According to r²SCAN, orthorhombic RbSrPO₄ [Pnma, orthorhombic] has a Bader volume averaged over Rb sites of 21.5 Å3, a Bader volume averaged over Sr sites of 17.1 Å3, a Bader volume averaged over P sites of 2.8 Å3 and a Bader volume averaged over O sites of 15.4 Å3. At the r2SCAN+rVV10 level, triclinic C₁₄H₈N₂O₆U [P1̄, triclinic] shows a Bader volume averaged over N sites of 14.0 Å3, a Bader volume averaged over H sites of 6.3 Å3, a Bader volume averaged over U sites of 15.3 Å3, a Bader volume averaged over C sites of 9.7 Å3 and a Bader volume averaged over O sites of 16.1 Å3. At the r2SCAN+rVV10 level, rhombohedral Eu₃As₂S₈ [R3̄c, rhombohedral] shows a Bader volume averaged over Eu sites of 20.4 Å3, a Bader volume averaged over As sites of 13.9 Å3 and a Bader volume averaged over S sites of 29.5 Å3. At the r²SCAN level, La3ONSe2 [C2/m] shows a Bader volume averaged over La sites of 21.5 Å3, a Bader volume averaged over O sites of 15.4 Å3, a Bader volume averaged over N sites of 17.7 Å3 and a Bader volume averaged over Se sites of 36.1 Å3. According to r²SCAN, hexagonal AgVS₂ [P6̄m2, hexagonal] has a Bader volume averaged over Ag sites of 21.2 Å3, a Bader volume averaged over V sites of 9.2 Å3 and a Bader volume averaged over S sites of 19.7 Å3. According to r2SCAN+U, Cs3UCl8 [P63mc] has a Bader volume averaged over Cs sites of 39.4 Å3, a Bader volume averaged over U sites of 17.4 Å3 and a Bader volume averaged over Cl sites of 33.6 Å3. According to r²SCAN, rhombohedral Ti₂Co₃Si₂ [R3m, rhombohedral] has a Bader volume averaged over Ti sites of 9.2 Å3, a Bader volume averaged over Co sites of 13.1 Å3 and a Bader volume averaged over Si sites of 15.1 Å3. At the r²SCAN level, tetragonal La₅ZnSn₂ [I4/mcm, tetragonal] shows a Bader volume averaged over La sites of 28.2 Å3, a Bader volume averaged over Zn sites of 34.7 Å3 and a Bader volume averaged over Sn sites of 38.0 Å3. At the r²SCAN level, tetragonal Ca₂Pt₄Al₃Si [P4̄m2, tetragonal] shows a Bader volume averaged over Ca sites of 13.2 Å3, a Bader volume averaged over Pt sites of 30.1 Å3, a Bader volume averaged over Al sites of 7.0 Å3 and a Bader volume averaged over Si sites of 13.9 Å3. At the r2SCAN+U+rVV10 level, CsCd2MnBr8 [P-1] shows a Bader volume averaged over Cs sites of 40.5 Å3, a Bader volume averaged over Cd sites of 18.6 Å3, a Bader volume averaged over Mn sites of 10.8 Å3 and a Bader volume averaged over Br sites of 36.0 Å3. According to r2SCAN+rVV10, C14H11GdN2O11 [P-1] has a Bader volume averaged over N sites of 12.6 Å3, a Bader volume averaged over H sites of 3.1 Å3, a Bader volume averaged over Gd sites of 13.9 Å3, a Bader volume averaged over C sites of 8.4 Å3 and a Bader volume averaged over O sites of 15.8 Å3. At the r²SCAN level, tetragonal Ba₂AuZn₃Al₄ [P4̄m2, tetragonal] shows a Bader volume averaged over Ba sites of 26.3 Å3, a Bader volume averaged over Au sites of 31.7 Å3, a Bader volume averaged over Zn sites of 24.0 Å3 and a Bader volume averaged over Al sites of 17.5 Å3. According to r2SCAN+rVV10, monoclinic C₈H₂₂I₆N₂Pb [P2₁/c, monoclinic] has a Bader volume averaged over N sites of 13.2 Å3, a Bader volume averaged over H sites of 5.8 Å3, a Bader volume averaged over Pb sites of 26.5 Å3, a Bader volume averaged over C sites of 8.7 Å3 and a Bader volume averaged over I sites of 51.3 Å3. At the r²SCAN level, monoclinic IrPdAl₄ [C2/m, monoclinic] shows a Bader volume averaged over Ir sites of 31.3 Å3, a Bader volume averaged over Pd sites of 24.9 Å3 and a Bader volume averaged over Al sites of 7.4 Å3. At the r²SCAN level, Hf6NiGe2 [P-62m] shows a Bader volume averaged over Hf sites of 17.1 Å3, a Bader volume averaged over Ni sites of 19.8 Å3 and a Bader volume averaged over Ge sites of 24.1 Å3. At the r2SCAN+rVV10 level, triclinic C₁₂H₁₁CuIN₃S₂ [P1̄, triclinic] shows a Bader volume averaged over Cu sites of 13.7 Å3, a Bader volume averaged over C sites of 10.7 Å3, a Bader volume averaged over N sites of 16.5 Å3, a Bader volume averaged over H sites of 6.5 Å3, a Bader volume averaged over S sites of 25.2 Å3 and a Bader volume averaged over I sites of 50.5 Å3. According to r2SCAN+rVV10, orthorhombic La₄SiBr₆ [Pbam, orthorhombic] has a Bader volume averaged over La sites of 24.0 Å3, a Bader volume averaged over Si sites of 35.3 Å3 and a Bader volume averaged over Br sites of 40.5 Å3. According to r²SCAN, rhombohedral HfTaC₂ [R3̄m, rhombohedral] has a Bader volume averaged over Hf sites of 10.8 Å3, a Bader volume averaged over Ta sites of 10.9 Å3 and a Bader volume averaged over C sites of 12.6 Å3. According to r²SCAN, Sc2GaTe [Cmcm] has a Bader volume averaged over Sc sites of 12.7 Å3, a Bader volume averaged over Ga sites of 27.9 Å3 and a Bader volume averaged over Te sites of 37.0 Å3. At the r2SCAN+rVV10 level, monoclinic C₆H₁₇Ag₂N₃O₅S₂ [P2₁, monoclinic] shows a Bader volume averaged over Ag sites of 21.3 Å3, a Bader volume averaged over C sites of 6.8 Å3, a Bader volume averaged over O sites of 17.9 Å3, a Bader volume averaged over N sites of 13.9 Å3, a Bader volume averaged over H sites of 3.8 Å3 and a Bader volume averaged over S sites of 23.2 Å3. According to r²SCAN, tetragonal Ru₂AlSi [P4/mmm, tetragonal] has a Bader volume averaged over Ru sites of 18.3 Å3, a Bader volume averaged over Al sites of 4.8 Å3 and a Bader volume averaged over Si sites of 9.5 Å3. According to r2SCAN+rVV10, monoclinic Cs₂LaPuSe₄ [P2/m, monoclinic] has a Bader volume averaged over Cs sites of 38.7 Å3, a Bader volume averaged over La sites of 22.4 Å3, a Bader volume averaged over Pu sites of 22.3 Å3 and a Bader volume averaged over Se sites of 39.0 Å3. According to r²SCAN, orthorhombic ordered Mg₁.₅Zn₀.₅Pt [Cmmm, orthorhombic] has a Bader volume averaged over Mg sites of 5.4 Å3, a Bader volume averaged over Pt sites of 29.3 Å3 and a Bader volume averaged over Zn sites of 20.9 Å3. According to r²SCAN, tetragonal Mn₂CoInC [P4/mmm, tetragonal] has a Bader volume averaged over Mn sites of 11.1 Å3, a Bader volume averaged over Co sites of 12.1 Å3, a Bader volume averaged over In sites of 19.3 Å3 and a Bader volume averaged over C sites of 10.1 Å3. At the r²SCAN level, triclinic LaCuW₂O₈ [P1̄, triclinic] shows a Bader volume averaged over La sites of 18.1 Å3, a Bader volume averaged over Cu sites of 14.1 Å3, a Bader volume averaged over W sites of 9.3 Å3 and a Bader volume averaged over O sites of 14.1 Å3. At the r²SCAN level, hexagonal CeZnGa [P6₃/mmc, hexagonal] shows a Bader volume averaged over Ce sites of 22.5 Å3, a Bader volume averaged over Zn sites of 19.7 Å3 and a Bader volume averaged over Ga sites of 24.2 Å3. According to r²SCAN, orthorhombic ZrTaNb [Imma, orthorhombic] has a Bader volume averaged over Zr sites of 16.8 Å3, a Bader volume averaged over Ta sites of 23.0 Å3 and a Bader volume averaged over Nb sites of 20.7 Å3. At the r²SCAN level, Sr2AuGe3 [Fmmm] shows a Bader volume averaged over Sr sites of 19.8 Å3, a Bader volume averaged over Au sites of 30.4 Å3 and a Bader volume averaged over Ge sites of 26.7 Å3. At the r²SCAN level, triclinic Rb₂MoAs₂O₉ [P1̄, triclinic] shows a Bader volume averaged over Rb sites of 26.8 Å3, a Bader volume averaged over Mo sites of 8.9 Å3, a Bader volume averaged over As sites of 7.9 Å3 and a Bader volume averaged over O sites of 16.8 Å3. According to r²SCAN, monoclinic Ca₄Ir₃ [C2/c, monoclinic] has a Bader volume averaged over Ca sites of 16.0 Å3 and a Bader volume averaged over Ir sites of 36.7 Å3. At the r²SCAN level, epsilon-NiIn shows a Bader volume averaged over Ni sites of 13.8 Å3 and a Bader volume averaged over In sites of 20.2 Å3. At the r2SCAN+rVV10 level, monoclinic BaRhBi [C2/m, monoclinic] shows a Bader volume averaged over Ba sites of 28.5 Å3, a Bader volume averaged over Rh sites of 24.2 Å3 and a Bader volume averaged over Bi sites of 35.9 Å3.